Simulation summary

1. W [Im-3m], randomly placed Zn atoms on W sites, 12.0 per 100 lattice sites: PBEsol shortest Zn–Zn distance 2.62 Å, minimum interatomic distance r_min for Zn-W pairs 2.67 Å, shortest W–W distance 2.63 Å
2. α-cristobalite SiO2(101) with 4.9 Q3 silanols (single Si-OH) per nm², reaction O-Cu(hfac)* + N2H4 → O-Cu(NHNH2)* + Hhfac (co-reactant's ligand exchange; following O-H* + Cu(hfac)2 → O-Cu(hfac)* + Hhfac; the grafted Cu is bonded to one O of the surface), lateral cell area of 1.63 nm²: transition-state theory on HSE06-D3(BJ)//r2SCAN+rVV10 with a ωB97M-V cluster correction (remark: r2SCAN+rVV10 missed its lab check on barriers) log10 r (r in s⁻¹ per free site), from the gas phase at 1 Torr and 400 °C -2.5, lg(k/s⁻¹), adsorbed state → TS, at 100 °C -13.5, lg(k/s⁻¹), adsorbed state → TS, at 200 °C -7.8, lg(k/s⁻¹), adsorbed state → TS, at 300 °C -4.1, lg(k/s⁻¹), adsorbed state → TS, at 400 °C -1.5
3. polar orthorhombic HfO2 [Pca21], Si substitutional on Hf complexed with a C substitutional on O (SiHf–CO), charge +1, spin 1/2, on the O site with 4 Hf at a mean 2.18 Å, about C1 symmetry, nucleus: O with 1 C at 1.43 Å and 3 Hf at 2.13 to 2.36 Å, 1.43 Å from the atom with the most spin: PBEsol on HSE06 geometries (remark: the electron may be partly the host's own) Fermi contact hyperfine coupling a_iso of ¹⁷O -2.64 MHz, anisotropic part b of the ¹⁷O hyperfine interaction (A∥ = a_iso + 2b) -15.3 MHz, ¹⁷O quadrupolar coupling constant CQ -6.93 MHz, spin density integrated over the atom's Voronoi cell 0.094 electrons
4. WS2, recoiling W atom, 2H polytype, bonded to 6 S, 150-atom cell at 0 K, at r2SCAN+rVV10's lattice, kicked about 3° off the line of one of its bonds, towards that neighbour, 3° from pointing at a bonded neighbour, 130° from the c axis, on a line that passes 0.1 Å from the S atom 2.4 Å ahead, one trajectory after a recoil of 27.1 eV: RPBE on r2SCAN geometries (remark: not checked against measurements) excess energy of the relaxed damaged cell over the undamaged cell 14.40 eV